## MgSnPBi (I212121)
PBEsol results
G$_{VRH}$: 16.37 GPa
Hill Young's modulus E$_{H}$: 43.44 GPa
VRH Poisson's ratio: 0.327
aggregate compressional wave velocity V$_{P}$: 3.462 km s⁻¹
aggregate shear-wave velocity V$_{S}$: 1.755 km s⁻¹
Debye temperature from elastic wave velocities: 188.7 K

## Pt2Si (I4/mmm), +3.6% shear strain between [110] and [001]
MACE-MPA-0 (machine-learned potential) results
remark: doubtful; without LO-TO splitting
highest phonon wavenumber at q = 0 (without LO–TO splitting): 323 cm⁻¹